First-principles data

CaMgPd, (100) film, about 14 Å thick, with In for the outermost Mg
functional: r²SCAN
remark: doubtful
density of states N(E) averaged over approximately EF ± 0.2 eV: 0.401 states/eV per atom

Sr2Cu6As5 in I4/mmm, (101) surface, 8.2 Å film
functional: rev-vdW-DF2
calculated bandgap energy: 0.0 eV